First-principles data

* Ga2O3 in the amorphous state, O atom (bonded to 3 Ga; 2.35 Å from the defect) at an O vacancy with one H 2.6 Å away (charge -1; as H on metal; the missing O was bonded to 4 Ga; the metals nearest to the vacant site are Ga at 1.5 Å, Ga at 1.8 Å, Ga at 2.3 Å, Ga at 2.3 Å and Ga at 3.3 Å): HSE06 on r²SCAN geometries (remark: such values missed their lab check; a learned potential made the glass; metals trap two of the electrons) ¹⁷O quadrupolar coupling constant C_Q -4.68 MHz
* aminated monoclinic HfO2(001), with 3.8 bridging NH2 and 3.8 bridging OH per nm², C atom (in C5H7O2; bonded to 3 H and C; one of 2 alike) of reacted acetylacetone (enol) (split into C5H7O2 (on Hf) and H (on N)), coverage 0.95 per nm²: HSE06 ΔSCF on r²SCAN+rVV10 geometries (remark: not checked against measurements; the surface is metastable, as it has a lower form; other products may be lower) C 1s chemical shift relative to C bonded to 3 H and C in gas-phase Hacac, mean of 2 such atoms -0.99 eV
* second transition state in the aqueous cleavage of the Si-C bond of SiF3-C6H5 (a cluster model of a low-k film, as made or after a plasma) by OH⁻, 3 further explicit waters, etchant at 1 mol/L, associative path; at this point: Si-O forms: B3LYP-D4/C-PCM interatomic distance r(Si-C) for the bond to the departing group 1.905 Å, imaginary frequency magnitude 70 cm^-1, forming Si–O bond distance 3.007 Å, angle θ between the incipient bond and the bond to the leaving group (LG) 82 deg
* Pt(111), with a quarter layer of O in fcc hollows (2×2), C atom (in C3H9Si; bonded to 3 H and Si; one of 3 alike) of reacted SiMe3Cl (split into C3H9Si (on O) and Cl (on Pt)), coverage 0.94 per nm²: RPBE ΔSCF on r²SCAN+rVV10 geometries (remark: its lab check passed, but had no case like this; other products may be lower) C 1s core-level binding energy relative to EF (calibrated against one experimental peak) 283.34 eV
* titanium silicide (TiSi) in Pnma, No. 62, iridium substituting for titanium: optB86b-vdW on r²SCAN geometries (remark: not checked against measurements) solution energy of Ir relative to bulk Ir and bulk Ti 1.80 eV
* an extra Ti atom in organosilicate glass (SiCOH) with two methyl groups to three Si, Fermi level at mid-gap: PBEsol on r²SCAN geometries (remark: not checked against measurements; the glass is a bond-switching model; a higher charge may be more stable) equilibrium charge state 1 e
* amorphous InGaZnO_x (In/Ga/Zn molar ratio 1/4/1), O atom (bonded to 3 Ga and 1 Zn; 3.77 Å from the defect) at an O vacancy holding two H (charge +2; as one H on metal and a hydroxyl; the missing O was bonded to 2 Ga and 1 Zn; nearest metals Ga at 1.8 Å, Ga at 1.9 Å, Zn at 2.6 Å, Ga at 2.9 Å and Ga at 3.7 Å): HSE06 on r²SCAN geometries (remark: such values missed their lab check; a learned potential made the glass) ¹⁷O quadrupolar coupling constant C_Q -3.82 MHz
* zinc-blende GaAs in F-43m, No. 216, rhodium substituting for gallium, net spin 0 μB at charge +2 and 1 μB at charge +1: r²SCAN (remark: one charge would lose its carrier to a band; this method missed its lab check) (+2/+1) defect level above the top of the valence band -0.06 eV, (+2/+1) defect level below the bottom of the conduction band 1.02 eV
* α-Al2O3 in R-3c, No. 167, hafnium substituting for aluminum next to zirconium substituting for aluminum, in its lowest form at each charge: HSE06 (remark: not checked against measurements) relaxation volume in charge state +1 with the Fermi level at the valence band maximum 21.7 Å^3, Ω_rel for q = +1 with EF at the conduction-band minimum 29.9 Å^3
* wurtzite AlN in P6_3mc, No. 186, beryllium substituting for aluminum next to sulfur substituting for nitrogen, charge +1, spin 1/2, about Cs symmetry, nucleus: N with 4 Al at 1.89 to 1.90 Å, 2.89 Å from the atom with the most spin, mean of 2 alike: DD-PBE0 on HSE06 geometries a_iso(¹⁴N) 3.63 MHz, ¹⁴N dipolar HFCC A_dip (A∥ = A_iso + 2A_dip) 2.62 MHz, e²Qq/h (¹⁴N) 0.24 MHz, net spin within the atom's Voronoi cell 0.045 electrons
* gas-phase dissociative electron attachment e⁻ + Cu(nacnac)(N2) → Cu(N2)⁻ + nacnac, nacnac: N,N'-dimethyl-2,4-pentanediiminato: B2GP-PLYP-D3(BJ)//ωB97X-D3(BJ) (remark: not checked against measurements; spin-contaminated) 0 K thermochemical limit for the reaction 3.40 eV
* Si(110), with one H on each top Si atom, etch step (*Si)(*SiH)2Si• + Br2(g) → (*Si)(*SiH)2SiBr + Br(g) (the dangling bond taking Br from Br2), 1.25 nm² cell: r²SCAN+rVV10 (remark: this method missed its lab check on barriers; no saddle was found; semilocal DFT tends to lower or remove radicals' barriers) activation energy barrier with the start of the path taken as zero 0.00 eV, overall Ea (max. rise from any state to a later one, incl. desorption) 0.50 eV